DFT results

intermetallic Sc6Os7Al16 (Fm-3m, No. 225) | r²SCAN | net magnetic moment μ 0.00 μB per atom
cobalt indium phosphide (Co3In3P4) (P21/m, No. 11) | r²SCAN+rVV10 (remark: the magnetic order is undecided) | net magnetic moment μ 0.04 μB per atom